Computed values

Q: What does an optimally tuned hybrid (PBE-based, with a spin-orbit correction) give for LuO₄Ta in P2/c?
A: The calculated energy difference ΔEg between the smallest direct and fundamental band gaps using the optimally tuned (OT) hybrid is 0.13 eV.

Task: estimate the an optimally tuned hybrid (PBE-based) result for CrMgO₄ in Cmcm.
Answer: calculated energy difference ΔEg between the smallest direct and fundamental band gaps using the optimally tuned (OT) hybrid 0.10 eV, tuned short-range exact-exchange admixture 21.1 % and second central moment of the Wannier function used in the tuning procedure 1.02 Å²

Task: estimate the an optimally tuned hybrid (PBE-based, with a spin-orbit correction) result for ordered Mg₀.₂₅Hg₀.₇₅S in P-43m.
Answer: calculated energy difference ΔEg between the smallest direct and fundamental band gaps using the optimally tuned (OT) hybrid 0.00 eV

Task: estimate the an optimally tuned hybrid (PBE-based, with a spin-orbit correction) result for PbCu2O2 in C2/c.
Answer: calculated energy difference ΔEg between the smallest direct and fundamental band gaps using the optimally tuned (OT) hybrid 0.15 eV

Q: What does an optimally tuned hybrid (PBE-based, with a spin-orbit correction) give for Li₂P₂Sr in I4/mmm?
A: The calculated energy difference ΔEg between the smallest direct and fundamental band gaps using the optimally tuned (OT) hybrid is 0.76 eV.

Task: estimate the an optimally tuned hybrid (PBE-based, with a spin-orbit correction) result for GeO₈Ti₃ in C222.
Answer: calculated energy difference ΔEg between the smallest direct and fundamental band gaps using the optimally tuned (OT) hybrid 0.02 eV

Q: What does an optimally tuned hybrid (PBE-based, with a spin-orbit correction) give for B4 MgSe?
A: The calculated energy difference ΔEg between the smallest direct and fundamental band gaps using the optimally tuned (OT) hybrid is 0.00 eV.

Task: estimate the an optimally tuned hybrid (PBE-based, with a spin-orbit correction) result for Ga2GeSe in I-42d.
Answer: calculated energy difference ΔEg between the smallest direct and fundamental band gaps using the optimally tuned (OT) hybrid 0.00 eV

Task: estimate the an optimally tuned hybrid (PBE-based, with a spin-orbit correction) result for O₁₄SnTi₃Y₄ in R-3m.
Answer: calculated energy difference ΔEg between the smallest direct and fundamental band gaps using the optimally tuned (OT) hybrid 0.00 eV

Q: What does an optimally tuned hybrid (PBE-based, with a spin-orbit correction) give for beta-O₉P₂Zr₂?
A: The calculated energy difference ΔEg between the smallest direct and fundamental band gaps using the optimally tuned (OT) hybrid is 0.13 eV.

Q: What does an optimally tuned hybrid (PBE-based, with a spin-orbit correction) give for Al₇Ge₈O₂₈Sb in P1?
A: The calculated energy difference ΔEg between the smallest direct and fundamental band gaps using the optimally tuned (OT) hybrid is 0.19 eV.

Task: estimate the an optimally tuned hybrid (PBE-based, with a spin-orbit correction) result for Rb3Y(BO3)2 in P-3m1.
Answer: calculated energy difference ΔEg between the smallest direct and fundamental band gaps using the optimally tuned (OT) hybrid 0.00 eV

Q: What does an optimally tuned hybrid (PBE-based, with a spin-orbit correction) give for CaAl2Si2-type As₂BaMg₂?
A: The calculated energy difference ΔEg between the smallest direct and fundamental band gaps using the optimally tuned (OT) hybrid is 0.50 eV.

Q: What does an optimally tuned hybrid (PBE-based, with a spin-orbit correction) give for 2H-MoS2 in P63/mmc?
A: The calculated energy difference ΔEg between the smallest direct and fundamental band gaps using the optimally tuned (OT) hybrid is 0.64 eV.

Q: What does an optimally tuned hybrid (PBE-based, with a spin-orbit correction) give for As₄GaNa₃Sr₃ in P6₃mc?
A: The calculated energy difference ΔEg between the smallest direct and fundamental band gaps using the optimally tuned (OT) hybrid is 0.00 eV.

Q: What does an optimally tuned hybrid (PBE-based, with a spin-orbit correction) give for SSe₂Zn₃ in Cc?
A: The calculated energy difference ΔEg between the smallest direct and fundamental band gaps using the optimally tuned (OT) hybrid is 0.00 eV.

Task: estimate the an optimally tuned hybrid (PBE-based, with a spin-orbit correction) result for lambda-BLaO₃.
Answer: calculated energy difference ΔEg between the smallest direct and fundamental band gaps using the optimally tuned (OT) hybrid 0.02 eV

Task: estimate the an optimally tuned hybrid (PBE-based, with a spin-orbit correction) result for AcCs₃F₆ in P2₁/c.
Answer: calculated energy difference ΔEg between the smallest direct and fundamental band gaps using the optimally tuned (OT) hybrid 0.00 eV

Q: What does an optimally tuned hybrid (PBE-based, with a spin-orbit correction) give for Ag₂Ba₂Te₃ in C2/m?
A: The calculated energy difference ΔEg between the smallest direct and fundamental band gaps using the optimally tuned (OT) hybrid is 0.13 eV.

Task: estimate the an optimally tuned hybrid (PBE-based, with a spin-orbit correction) result for CuKNa₂O₂ in I4mm.
Answer: calculated energy difference ΔEg between the smallest direct and fundamental band gaps using the optimally tuned (OT) hybrid 0.47 eV

Task: estimate the an optimally tuned hybrid (PBE-based, with a spin-orbit correction) result for AlGaSe₄Zn in I-4.
Answer: calculated energy difference ΔEg between the smallest direct and fundamental band gaps using the optimally tuned (OT) hybrid 0.00 eV

Q: What does an optimally tuned hybrid (PBE-based, with a spin-orbit correction) give for O₄Ru in P-43n?
A: The calculated energy difference ΔEg between the smallest direct and fundamental band gaps using the optimally tuned (OT) hybrid is 0.00 eV.

Q: What does an optimally tuned hybrid (PBE-based, with a spin-orbit correction) give for Ga₂O₅Zn₂ in R3m?
A: The calculated energy difference ΔEg between the smallest direct and fundamental band gaps using the optimally tuned (OT) hybrid is 0.00 eV.

Q: What does an optimally tuned hybrid (PBE-based, with a spin-orbit correction) give for O₁₁Te₄Y₂ in C2/c?
A: The calculated energy difference ΔEg between the smallest direct and fundamental band gaps using the optimally tuned (OT) hybrid is 0.09 eV.